{"compound": "cubic perovskite strontium metasilicate", "system": "Hf substituting for Sr, 1-in-8 replacement", "method": "revTPSS", "remark": "doubtful", "total spin moment ms of the cell [Bohr magnetons]": 0.221, "maximum spin magnetic moment on a single atom [Bohr magnetons]": 0.022}
{"compound": "kyanite (Al2SiO5)", "space_group": "P-1", "system": "Bi substituting for Si (site 1 of 2), 1 in 4", "method": "PBEsol", "total spin moment ms of the cell [Bohr magnetons]": 1, "maximum spin magnetic moment on a single atom [Bohr magnetons]": 0.222}
{"compound": "Cd3Zn2S4Te", "space_group": "C2, monoclinic", "system": "Ag substituting for Cd (site 1 of 3), 1-in-9 replacement", "method": "PBEsol", "remark": "doubtful", "total spin moment ms of the cell [Bohr magnetons]": 0.499, "maximum spin magnetic moment on a single atom [Bohr magnetons]": 0.091}
{"compound": "GeS2", "space_group": "Pc", "system": "Br substituting for S (site 7 of 12), 1 in 24", "method": "r2SCAN", "remark": "doubtful", "total spin moment ms of the cell [Bohr magnetons]": 1}
{"compound": "CdZnS2", "space_group": "P3m1, trigonal", "system": "neutral Zn monovacancy (site 1 of 3), 36-atom simulation cell", "method": "PBEsol", "remark": "doubtful: the moment doesn't fit the electron count, so bands are partly filled on this k-mesh", "total spin moment ms of the cell [Bohr magnetons]": 0.916, "maximum spin magnetic moment on a single atom [Bohr magnetons]": 0.092}
{"compound": "K2PbZrSe4", "space_group": "P2/m, monoclinic", "system": "Cl substituting for Se (6-fold site), 1-in-16 replacement", "method": "SOGGA", "total spin moment ms of the cell [Bohr magnetons]": 0.999, "maximum spin magnetic moment on a single atom [Bohr magnetons]": 0.245}
{"compound": "α-sodium monouranate", "system": "Sr substituting for Na, 1-in-8 replacement", "method": "OFR2", "total spin moment ms of the cell [Bohr magnetons]": 1, "maximum spin magnetic moment on a single atom [Bohr magnetons]": 0.293}
{"compound": "K2CuNiF6", "space_group": "I4/mmm, tetragonal", "system": "Ba substituting for K, 1-in-6 replacement", "method": "r2SCAN", "remark": "doubtful: the cells may be in different spin or electronic states, so their differences needn't come from the stated change", "total spin moment ms of the cell [Bohr magnetons]": 8}
{"compound": "Sn3PtS6Se2", "space_group": "P3m1", "system": "P substituting for Se (next to 3 Pt), 1 in 6", "method": "r2SCAN", "total spin moment ms of the cell [Bohr magnetons]": 1, "maximum spin magnetic moment on a single atom [Bohr magnetons]": 0.267}
{"compound": "VW4O12", "space_group": "I4/mmm, tetragonal", "system": "neutral W monovacancy, 34-atom simulation cell", "method": "r2SCAN", "remark": "doubtful", "total spin moment ms of the cell [Bohr magnetons]": 0.678, "maximum spin magnetic moment on a single atom [Bohr magnetons]": 0.180}
{"compound": "Ga4Se3S", "space_group": "C2/m", "system": "neutral Se-on-Ga antisite (site 4 of 4), 32-atom cell", "method": "r2SCAN+rVV10", "total spin moment ms of the cell [Bohr magnetons]": 1, "maximum spin magnetic moment on a single atom [Bohr magnetons]": 0.379}
{"compound": "zinc germanate (Zn2GeO4)", "space_group": "I4_1/amd, tetragonal", "system": "B substituting for Ge, 1-in-4 replacement", "method": "vdW-DF2", "remark": "doubtful", "total spin moment ms of the cell [Bohr magnetons]": 0.991}
{"compound": "CsHgBiF6", "space_group": "P312, trigonal", "system": "neutral F self-interstitial, 27-atom simulation cell", "method": "LDA", "total spin moment ms of the cell [Bohr magnetons]": 1, "maximum spin magnetic moment on a single atom [Bohr magnetons]": 0.198}
{"compound": "RbCuO", "space_group": "I4/mmm", "system": "Cd substituting for Cu, 1 in 12", "method": "r2SCAN+D3(BJ)-ATM", "total spin moment ms of the cell [Bohr magnetons]": 1, "maximum spin magnetic moment on a single atom [Bohr magnetons]": 0.129}
{"compound": "Rb3ZnH5", "space_group": "I4/mcm, tetragonal", "system": "Cu substituting for Zn, 1-in-4 replacement", "method": "vdW-DF-C09", "total spin moment ms of the cell [Bohr magnetons]": 1, "maximum spin magnetic moment on a single atom [Bohr magnetons]": 0.349}
{"compound": "bismuth tetratitanate (Bi2Ti4O11)", "space_group": "P-1, triclinic", "system": "P substituting for O (site 5 of 6), 1-in-22 replacement", "method": "mBEEF", "total spin moment ms of the cell [Bohr magnetons]": 0.999, "maximum spin magnetic moment on a single atom [Bohr magnetons]": 0.324}
{"compound": "Zr3GeO8", "space_group": "I-42m, tetragonal", "system": "Rh substituting for Zr (8-fold site), 1-in-6 replacement", "method": "PBEsol+SOC", "total spin moment ms of the cell [Bohr magnetons]": 0.961, "maximum spin magnetic moment on a single atom [Bohr magnetons]": 0.535, "maximum absolute local orbital moment [Bohr magnetons]": 0.117}
{"compound": "Na2MgZrSe4", "space_group": "P2/m, monoclinic", "system": "neutral Se monovacancy (next to 2 Mg, 3 Na and 1 Zr), 32-atom simulation cell", "method": "r2SCAN", "total spin moment ms of the cell [Bohr magnetons]": 0.001, "maximum spin magnetic moment on a single atom [Bohr magnetons]": 0.001}
{"compound": "RuTlF6", "space_group": "R-3, rhombohedral", "system": "Co substituting for Ru, 1-in-4 replacement", "method": "r2SCAN", "total spin moment ms of the cell [Bohr magnetons]": 11, "maximum spin magnetic moment on a single atom [Bohr magnetons]": 1.816}
{"compound": "CrGa2AlO6", "space_group": "R3, rhombohedral", "system": "Sn substituting for Cr, 1-in-4 replacement", "method": "PBEsol", "remark": "doubtful: the moment doesn't fit the electron count, so bands are partly filled on this k-mesh", "total spin moment ms of the cell [Bohr magnetons]": 9.482, "maximum spin magnetic moment on a single atom [Bohr magnetons]": 2.613}
{"compound": "orthorhombic molybdenum trioxide", "system": "Ge substituting for Mo, 25% Ge doping", "method": "r2SCAN", "total spin moment ms of the cell [Bohr magnetons]": 2, "maximum spin magnetic moment on a single atom [Bohr magnetons]": 0.828}
{"compound": "GeSi7", "space_group": "P-4m2, tetragonal", "system": "Co substituting for Si (site 3 of 4), 1-in-28 replacement", "method": "revTPSS", "total spin moment ms of the cell [Bohr magnetons]": 0.999, "maximum spin magnetic moment on a single atom [Bohr magnetons]": 0.673}
{"compound": "Mg2SiO4", "space_group": "P-3m1", "system": "Ni substituting for Si, 1 in 6", "method": "LDA+U", "total spin moment ms of the cell [Bohr magnetons]": 4, "maximum spin magnetic moment on a single atom [Bohr magnetons]": 2.029}
{"compound": "TlMnAlF6", "space_group": "P312, trigonal", "system": "neutral H interstitial, 27-atom simulation cell", "method": "LDA", "total spin moment ms of the cell [Bohr magnetons]": 14, "maximum spin magnetic moment on a single atom [Bohr magnetons]": 4.856}
{"compound": "H-type La2Si2O7", "space_group": "P-1", "system": "neutral La vacancy (site 1 of 4), 44-atom cell", "method": "LDA", "total spin moment ms of the cell [Bohr magnetons]": 2.998, "maximum spin magnetic moment on a single atom [Bohr magnetons]": 0.456}
{"compound": "Sr2CdO3", "space_group": "Immm", "system": "neutral F interstitial, 30-atom cell", "method": "r2SCAN+D4", "total spin moment ms of the cell [Bohr magnetons]": 1, "maximum spin magnetic moment on a single atom [Bohr magnetons]": 0.404}
{"compound": "V2CrS4Se2", "space_group": "P3m1, trigonal", "system": "Br substituting for Se (site 2 of 2), 1-in-8 replacement", "method": "rev-vdW-DF2", "remark": "doubtful: the moment doesn't fit the electron count, so bands are partly filled on this k-mesh", "total spin moment ms of the cell [Bohr magnetons]": 6.689, "maximum spin magnetic moment on a single atom [Bohr magnetons]": 0.754}
{"compound": "NaSr2TlCl6", "space_group": "R3", "system": "Zn substituting for Tl, 1 in 4", "method": "r2SCAN+rVV10", "total spin moment ms of the cell [Bohr magnetons]": 1, "maximum spin magnetic moment on a single atom [Bohr magnetons]": 0.408}
{"compound": "zircon-type hafnium silicate", "system": "Fe substituting for Si, 1-in-8 replacement", "method": "PBEsol", "total spin moment ms of the cell [Bohr magnetons]": 4, "maximum spin magnetic moment on a single atom [Bohr magnetons]": 2.804}
{"compound": "O1-NiO2", "space_group": "P-3m1", "system": "Ir substituting for Ni, 1 in 9", "method": "rev-vdW-DF2", "total spin moment ms of the cell [Bohr magnetons]": 0.909, "maximum spin magnetic moment on a single atom [Bohr magnetons]": 0.427}
{"compound": "KPtO6I", "space_group": "P312, trigonal", "system": "N substituting for O, 1-in-18 replacement", "method": "r2SCAN+D3(BJ)-ATM", "total spin moment ms of the cell [Bohr magnetons]": 1, "maximum spin magnetic moment on a single atom [Bohr magnetons]": 0.642}
{"compound": "BaLaAlS4", "space_group": "P2_1/m, monoclinic", "system": "Gd substituting for La, 1-in-4 replacement", "method": "PBEsol+SOC", "total spin moment ms of the cell [Bohr magnetons]": 6.954, "maximum spin magnetic moment on a single atom [Bohr magnetons]": 6.734, "maximum absolute local orbital moment [Bohr magnetons]": 0.038}